Simulation summary

crystal & case & method & index of refraction at λ = 498 nm with spin–orbit interaction (if hν is below the direct bandgap) & birefringence Δn at 498 nm for a photon energy below the direct gap with spin-orbit coupling included \\
\hline
wurtzite beryllium telluride & gap: HSE06, wavelength: 498, thickness: 500 & r2SCAN with spin-orbit coupling, by independent particles and with the shift to HSE06's gap, at 498 nm & 2.82 & 0.049 \\